First-principles data

Compound & Space group & Case & Theory & Remark & ⁹¹Zr dipolar hyperfine term T (A∥ = a_iso + 2T) [MHz] \\
\hline
monoclinic ZrO2 & P2_1/c, monoclinic & complex formed by the H interstitial and the H interstitial, charge +1, spin 1/2, about C1 symmetry, nucleus: Zr with 7 O at 2.04 to 2.32 Å, 4.0 Å from the atom with the most spin & HSE06 & hardly checked against measurements for such a metal; this charge is never the stable one; the orbital term is left out, and may be large; the isotropic part lacks core polarization & 0.81 \\
HfZrO4 & Pc & F on O's site next to interstitial H, polar orthorhombic phase, Hf and Zr in alternate (001) planes, charge -1, spin 1/2, on the O site with 1 Hf and 2 Zr at a mean 2.11 Å, about C1 symmetry, nucleus: Zr with 1 H at 2.04 Å, 6 O at 2.06 to 2.55 Å and 1 F at 2.50 Å, 3.51 Å from the atom with the most spin & PBEsol on HSE06 geometries & hardly checked against measurements for such a metal; this charge is never the stable one; the orbital term is left out, and may be large; the isotropic part lacks core polarization & -8.49 \\